Task: estimate the RPBE ΔSCF on r2SCAN+rVV10 geometries result for a C atom (bonded to H, 2 C and Ni; one of 2 alike) of intact adsorbed NiCp2 on clean RuAl(110) surface (adsorption density 1.00 nm⁻²) (remark: its lab check passed, but had no case like this; partly dissociated, with a bond stretched by over 18%).
Answer: binding energy of the C 1s photoemission line (zero at the Fermi level, calibrated using one measured line) 283.94 eV